Simulation summary

At the r2SCAN level, SrNiGe2 (space group Cmcm) shows a resistivity at 300 K (a) of 26 μΩ cm, a resistivity at 300 K (b) of 51 μΩ cm and a resistivity at 300 K (c) of 19 μΩ cm.